Computed values

NaAgSb₂ (No. 33) by r2SCAN for the defects, against the other code's G0W0 band edges => p-type pinning energy E_pin(p) − E_VBM(G₀W₀) 0.44 eV, E_CBM(G0W0) − EF at the n-type doping limit -0.31 eV